DFT results

Formula	Symmetry	Case	Functional	Remark	Vertical emission energy for radiative capture of a hole by the defect in charge state -6 [eV]
monoclinic HfO2	P21/c	Ir on Hf's site, net spin 0 μB at charge -5 and 1 μB at charge -6, in a metastable form at charge -5	DD-r²SCAN	the same atoms are lower as another defect; an unsure charge correction; the host also self-traps holes; such values missed their lab check	4.57